Simulation summary

amorphous Al<sub>2</sub>O<sub>3</sub> film surface with an areal OH density of 7.2/nm², reaction MoF6 → MoF5* + F* at a full inhibitor layer of (dimethylamino)trimethylsilane (bound by SiMe3(NMe2) + H* → SiC3H9* + C2H7N; 2.7 per nm²), A = 1.11 nm², P = 10 Pa / transition-state theory on r²SCAN+rVV10 (remark: not checked against measurements; one patch of a glass that a learned potential made; the slab has a lower form; with estimated vibrations) / log10 of the rate constant of the reaction from the adsorbed state in s⁻¹ (400 °C) -5.7
TiN(111) with θ(O) = 1 at the next N sites and θ(H) = 1/3 on top of the O, reaction O-[C6H11]* + Ru(EtCp)2 → O-Ru(EtCp)* + [C6H11]EtCp (Ru(EtCp)2 = bis(ethylcyclopentadienyl)ruthenium) at a full inhibitor layer of 3-hexyne (bound by hexyne + H* → C6H11*; 3.1 per nm²), less one molecule per cell,, A = 1.62 nm², P = 10 Pa / transition-state theory on optB88-vdW//r²SCAN+rVV10 (remark: not checked against measurements; a surface atom is drawn up, over an unknown barrier; from a constrained structure, not a true saddle; other bonds change too; with estimated vibrations) / log10 of the rate constant of the reaction from the adsorbed state in s⁻¹ (250 °C) -36.0
amorphous HfO<sub>2</sub> film surface with an areal OH density of 6.7/nm², reaction O-H* + Si2H6 → O-SiH3* + SiH4, A = 1.19 nm², P = 10 Pa / transition-state theory on ωB97M-V//r²SCAN+rVV10 (remark: r2SCAN+rVV10 missed its lab check on sticking probabilities; one patch of a glass that a learned potential made; with estimated vibrations) / log10 of the rate constant of the reaction from the adsorbed state in s⁻¹ (250 °C) 0.8
clean WC(0001) (W-terminated), reaction [C6H5N]H* + HfCl4 → [C6H5N]HfCl3* + HCl at a full inhibitor layer of aniline (bound by aniline → C6H6N* + ½ H2; 3.4 per nm²), A = 0.88 nm², P = 10 Pa / transition-state theory on rev-vdW-DF2//r²SCAN+rVV10 (remark: not checked against measurements; from a constrained structure, not a true saddle; the layer has a lower form; the products lie above the transition state; with estimated vibrations) / log10 of the rate constant of the reaction from the adsorbed state in s⁻¹ (250 °C) 1.5